DFT results

- YCr2O6 (P-31m), (10-11)-oriented surface, thickness t = 12.7 Å: DFT (PBEsol) surface energy 0.64 J/m2
- ordered PtSe1.5Te0.5, 2D form: HLE17 electron affinity 6.13 eV
- Zr3Ta3NiGe2 (P-62m): PET-OMat-S (machine-learned potential) elastic Debye temperature 331.7 K
- Ca8AuBi5 (I-4), neutral Ca antisite on the Bi site (Ca_Bi) (site 2 of 2), supercell size: 28 atoms, reference: pure elements: DFT (PBEsol) formation energy 2.95 eV
- TaWMo2C4 (P3m1): DFT (r2SCAN) calculated band gap 0.00 eV
- HfNi6Ge6 (P6/mmm), (10-11) surface, 11.4 Å film: BEEF-vdW density of states within about 0.2 eV of the Fermi level 0.726 states/eV per atom
- NaNiO6I (P312), (11-20) surface, 9.9 Å film: DFT (PBEsol) surface energy 1.20 J/m2
- Pt5NiCu4 (P4/mmm): DFT (PBEsol) bulk modulus 231 GPa
- La3Te2S (P-3m1), neutral S vacancy, 24-atom cell: r2SCAN+SOC density of states within about 0.4 eV of the Fermi level 0.657 states/eV per atom
- LaCuIn3 (I4mm), (100)-oriented surface, thickness t = 6.8 Å: WC (remark: doubtful: it includes the strain energy of another functional's geometry) surface energy 1.05 J/m2
- Ba2Au6AgZn (C2/m): DFT (LDA) density of states within about 0.2 eV of the Fermi level 0.347 states/eV per atom
- MgGa2GeN4 (I-42m), (100)-oriented surface, thickness t = 4.6 Å: PET-OMat-S (machine-learned potential) surface energy 2.77 J/m2
- La8SiBi5 (I-4), neutral Bi vacancy (site 1 of 2), 28-atom cell: DFT (r2SCAN) mean outward shift of the defect site's first shell of neighbours -0.019 Å, largest shift of a host atom 0.121 Å
- Cs3GaF6 (R-3), S substitutional on F (S_F), substitution level 1/24: DFT (r2SCAN) net spin moment of the cell 1 μB, largest spin moment on one atom 0.639 μB
- Y2AgAl8 (P4/mmm), neutral Y vacancy (V_Y), supercell size: 33 atoms, reference: pure elements: optB88-vdW (remark: doubtful: it includes the strain energy of another functional's geometry) formation energy 1.86 eV
- AgCrTiS4 (P2): DFT (r2SCAN) largest spin moment on one atom 2.833 μB